First-principles data

laitakarite (Bi$_{4}$SSe$_{2}$), under 4.5 GPa pressure by HSE06+D3(BJ) (remark: without LO-TO splitting) → maximum zone-center phonon frequency (no LO-TO splitting) 240 cm⁻¹
orthorhombic Mo$_{3}$Ti (Immm, orthorhombic) by DFT-HSE06 (remark: without LO-TO splitting) → maximum zone-center phonon frequency (no LO-TO splitting) 309 cm⁻¹